First-principles data

Crystal & Space group & Functional & Remark & Theoretical band gap [eV] & measured \\
\hline
TbHBr2 & P63/mmc & DFT-HSE06 & 4f levels left out & 4.72 & - \\
Sr2CaO3 & Fddd & DFT-HSE06 & - & 4.89 & - \\
cubic Dy2O3 & - & DFT-HSE06 & 4f levels left out & 5.52 & band gap = 5.0 eV \\
Ga8SbAs7 & F-43m & r2SCAN+rVV10 & - & 0.60 & - \\
Cd2Sn2Sb3P & C2 & DFT-HSE06 & - & 0.34 & - \\
Ag2CdSnSe2S2 & C2 & DFT-HSE06 & - & 1.19 & - \\
antiperovskite Ca3BiN & - & DD-r2SCANH with spin-orbit coupling & - & 0.82 & - \\
skutterudite Sn3Ir2S3 & - & DFT-HSE06 & - & 1.31 & - \\
ilmenite KSbO3 & - & r2SCANh & - & 4.57 & - \\
Ti6ON2 & P-31m & DFT-r2SCAN & - & 0.00 & - \\
CsCrO3F & Cc & HSE06+D3 & - & 4.60 & - \\
AuPO4 & C2/c & DD-r2SCANH with spin-orbit coupling & - & 4.71 & - \\